[GFN1-xTB (tight binding)] ordered Ga0.75Al0.25As0.75Sb0.25 [No. 160], (0001) biaxial strain, ε = -2.4%: V/N = 23.8 Å³ per atom
[PBEsol] LiZrPdAl [F-43m]: V/N = 15.7 Å³ per atom
[SevenNet-0 (machine-learned potential)] NaCuHgSnTe4 [No. 82]: V/N = 35.1 Å³ per atom
[SOGGA] Ba4AsI5 [No. 71]: V/N = 44.1 Å³ per atom
[r2SCAN+D3(BJ)] As2SSe2 [No. 12], at a pressure of 2 GPa: V/N = 21.9 Å³ per atom
[rev-vdW-DF2] germyl chloride [No. 36], at a pressure of 1 GPa: V/N = 14.5 Å³ per atom
[r²SCAN] layered perovskite Ca3Ti2O7, (001) biaxial strain, ε = +1.5%: V/N = 12.2 Å³ per atom
[PBEsol] SnMgO2 [No. 11]: V/N = 15.9 Å³ per atom
[r2SCAN+rVV10] Pb3Zn2S5 [No. 160]: V/N = 24.2 Å³ per atom
[MACE-MPA-0+D3(BJ) (machine-learned potential)] HfTi2SnS8 [No. 156], at a pressure of 1 GPa: V/N = 20.0 Å³ per atom
[SevenNet-l3i5 (machine-learned potential)] ordered CoRuGe0.5Si0.5 [No. 99]: V/N = 13.6 Å³ per atom
[PET-OMat-S (machine-learned potential)] La4OsRhFe2Si8 [Cm], +1% biaxial strain in the (001) plane: V/N = 18.9 Å³ per atom
[PBEsol] PdTe5 [No. 12], (001) biaxial strain, ε = -1% (remark: doubtful: it relaxed to a cell whose proportions differ from the given one's by over 8%): V/N = 27.2 Å³ per atom
[MACE-MPA-0+D3(BJ) (machine-learned potential)] Bi3As5Te6 [No. 6], (001) biaxial strain, ε = +2%: V/N = 28.8 Å³ per atom
[LDA] Rh3Co [No. 221] (remark: doubtful): V/N = 12.5 Å³ per atom
[r²SCAN] CoNiGe2 [No. 11]: V/N = 12.7 Å³ per atom